Computed values

According to r2SCAN meta-GGA, an O atom (bonded to 2 In and 1 Ga; 1.84 Å from the defect) at an O vacancy holding two H (charge +2; as one H on metal and a hydroxyl; the missing O was bonded to 3 Ga; nearest metals Ga at 1.6 Å, Ga at 2.1 Å, Ga at 2.7 Å, Ga at 2.9 Å and In at 3.4 Å) in a-InGaZnO4 obtained at a quenching rate of 3 K ps⁻¹ (remark: such values missed their lab check; a learned potential made the glass; includes a lasting rearrangement of the glass) has a quadrupole coupling C_Q of ¹⁷O of -5.23 MHz and a field-gradient asymmetry η of 0.38. At the HSE06 on r²SCAN geometries level, an O atom (bonded to 1 In and 2 Zn; 2.91 Å from the defect) at interstitial H (charge -1; as H on metal; nearest metals Zn at 1.7 Å, Zn at 2.1 Å, Ga at 2.5 Å, In at 3.2 Å and Zn at 3.4 Å) in amorphous indium gallium zinc oxide with an atomic ratio of In:Ga:Zn = 1:3:2 (remark: such values missed their lab check; a learned potential made the glass; usually not the lowest form at this charge) shows a quadrupole coupling C_Q of ¹⁷O of 5.74 MHz. At the LAK on r²SCAN geometries level, an O atom (bonded to 3 In; 2.98 Å from the defect) at an O vacancy holding two H (charge +2; as one H on metal and a hydroxyl; the missing O was bonded to 4 In; nearest metals In at 2.0 Å, In at 2.1 Å, In at 2.7 Å, In at 2.8 Å and In at 3.8 Å) in amorphous In2O3 (remark: such values missed their lab check; a learned potential made the glass) shows a quadrupole coupling C_Q of ¹⁷O of 4.63 MHz. At the HSE06 on r²SCAN geometries level, an O atom (bonded to 3 Ga; 3.50 Å from the defect) at interstitial H (charge +1; as a hydroxyl; nearest metals Zn at 2.4 Å, Ga at 2.4 Å, In at 2.4 Å, Ga at 2.8 Å and In at 2.8 Å) in amorphous indium gallium zinc oxide with an atomic ratio of In:Ga:Zn = 1:2:1 (remark: such values missed their lab check; a learned potential made the glass) shows a quadrupole coupling C_Q of ¹⁷O of 5.84 MHz. According to LAK on r²SCAN geometries, an O atom (bonded to 1 In, 1 Ga and 1 Zn at 1.88 to 2.11 Å) in amorphous indium gallium zinc oxide with an atomic ratio of In:Ga:Zn = 4:2:3 (quenched, defect-free, sample ID 3) (remark: such values missed their lab check; a learned potential made the glass; the sign means little, as η is near 1) has a quadrupole coupling C_Q of ¹⁷O of 3.77 MHz. According to r2SCAN meta-GGA, an O atom (neighbours Ga at 1.89 Å (which has 4 O), Ga at 1.98 Å (4 O), Ga at 1.98 Å (4 O), In at 2.57 Å (5 O); 2.51 Å from the defect) at an O vacancy (charge +2; the missing O was bonded to 2 In and 1 Ga; nearest metals Ga at 2.2 Å, In at 2.5 Å, In at 2.6 Å, Ga at 3.1 Å and In at 3.4 Å) in amorphous In-Ga-Zn oxide (In:Ga:Zn = 1:4:1) (remark: such values missed their lab check; a learned potential made the glass) has a quadrupole coupling C_Q of ¹⁷O of 3.52 MHz and a field-gradient asymmetry η of 0.50. At the HSE06 on r²SCAN geometries level, an O atom (bonded to 1 In, 1 Ga and 1 Zn at 1.84 to 2.13 Å) in amorphous In-Ga-Zn oxide (In:Ga:Zn = 1:1:4) (defect-free, quenched sample 4) (remark: such values missed their lab check; a learned potential made the glass) shows a quadrupole coupling C_Q of ¹⁷O of 5.45 MHz. According to HSE06 on r²SCAN geometries, an O atom (bonded to 1 In and 3 Zn; 3.54 Å from the defect) at an O vacancy (charge +2; the missing O was bonded to 2 In and 1 Zn; nearest metals Zn at 2.1 Å, In at 2.4 Å, In at 2.4 Å, Zn at 3.0 Å and In at 3.3 Å) in amorphous indium gallium zinc oxide with an atomic ratio of In:Ga:Zn = 5:1:6 (remark: such values missed their lab check; a learned potential made the glass; includes a lasting rearrangement of the glass; the sign means little, as η is near 1) has a quadrupole coupling C_Q of ¹⁷O of -2.20 MHz.